| crystal | case | functional | remark | result |
|---|---|---|---|---|
| bare (111) face of Pt | one impact of a neutral 6.8 eV Xe atom, incident at 30° from the normal, on a line that passes 0.41 Å from Pt at the top and 0.81 Å from Pt 2.3 Å below the top, slab at 0 K, depths below the host's highest atom, negative above it | r2SCAN molecular dynamics | one trajectory, not a mean | projectile kinetic energy at 1.3 fs 6.85 eV; projectile kinetic energy at 24 fs 6.90 eV; projectile kinetic energy at 44.4 fs 6.89 eV; projectile kinetic energy at 65 fs 6.61 eV; projectile kinetic energy at 86.5 fs 4.83 eV; projectile kinetic energy at 101.9 fs 1.20 eV |
| pristine Si(100) in the p(2×2) asymmetric-dimer structure | one impact of a neutral 5 eV Cl atom, incident along the normal, on a line that passes 1.79 Å from Si at the top and 0.84 Å from Si 1.4 Å below the top, slab at 0 K, depths below the host's highest atom, negative above it | r2SCAN molecular dynamics | one trajectory, not a mean | projectile kinetic energy at 1.3 fs 5.77 eV; projectile kinetic energy at 12.4 fs 6.26 eV; projectile kinetic energy at 22.9 fs 7.07 eV; projectile kinetic energy at 32.8 fs 7.65 eV; projectile kinetic energy at 43.2 fs 4.68 eV; projectile kinetic energy at 45 fs 4.02 eV |
| (0001)-oriented graphite | one impact of a neutral 56 eV Ar atom, incident along the normal, on a line that passes 0.70 Å from C at the top and 0.72 Å from C at the top, slab at 0 K, at the moment of the greatest force on the projectile | r2SCAN molecular dynamics | the total energy wasn't well conserved; one trajectory, not a mean | kinetic energy carried by the projectile 23.40 eV |
| bare monoclinic HfO2(-111) | one impact of a neutral 50 eV Ar atom, incident along the normal, aimed at a point 0.1 Å from the highest Hf atom, on a line that passes 1.69 Å from O at the top and 0.10 Å from Hf 0.9 Å below the top, slab at 0 K, depths below the host's highest atom, negative above it | r2SCAN molecular dynamics | the pseudopotentials make the closest collision's repulsion too high; one trajectory, not a mean | projectile kinetic energy at 26.8 fs 11.96 eV; projectile kinetic energy at 33.8 fs 21.20 eV; projectile kinetic energy at 40.2 fs 21.69 eV; projectile kinetic energy at 46.5 fs 21.77 eV |
| bare (111) face of Cu | one impact of a neutral 35 eV Ar atom, incident along the normal, aimed at a point 0.1 Å from the highest Cu atom, on a line that passes 0.10 Å from Cu at the top and 1.36 Å from Cu 2.1 Å below the top, slab at 0 K, depths below the host's highest atom, negative above it | r2SCAN molecular dynamics | one trajectory, not a mean | projectile kinetic energy at 38.2 fs 3.32 eV; projectile kinetic energy at 54.9 fs 3.92 eV; projectile kinetic energy at 69.2 fs 4.04 eV; projectile kinetic energy at 83.9 fs 4.07 eV; projectile kinetic energy at 98.6 fs 4.07 eV |
| bare W(100) | one impact of a neutral 25 eV He atom, incident along the normal, on a line that passes 1.65 Å from W at the top and 1.80 Å from W at the top, slab at 0 K, depths below the host's highest atom, negative above it | r2SCAN molecular dynamics | one trajectory, not a mean | projectile kinetic energy at 12.5 fs 3.08 eV; projectile kinetic energy at 13.8 fs 10.94 eV; projectile kinetic energy at 21.7 fs 15.65 eV; projectile kinetic energy at 28.2 fs 18.80 eV; projectile kinetic energy at 32.4 fs 21.70 eV; projectile kinetic energy at 38.4 fs 22.13 eV |
| rearranged form of amorphous SiO2 with F | one impact of a neutral 50 eV Ar atom, incident along the normal, aimed at a point 0.1 Å from the middle of the widest gap between the top atoms, on a line that passes 1.84 Å from F 0.5 Å below the top and 1.56 Å from O 1.2 Å below the top, slab at 0 K, depths below the host's highest atom, negative above it | r2SCAN molecular dynamics | one trajectory, not a mean; a learned potential made the glass | projectile kinetic energy at 0.8 fs 50.02 eV; projectile kinetic energy at 5 fs 49.92 eV; projectile kinetic energy at 9.2 fs 49.15 eV; projectile kinetic energy at 13.5 fs 46.30 eV; projectile kinetic energy at 17.9 fs 41.73 eV; projectile kinetic energy at 22.5 fs 40.25 eV |